WC run on ordered Zr0.5Ti0.5Si, (100)-oriented slab, ≈8-Å-thick layer with the outermost Ti substituted by Ni, indices in the ordered crystal's lattice basis finished: computed bandgap = 0.0 eV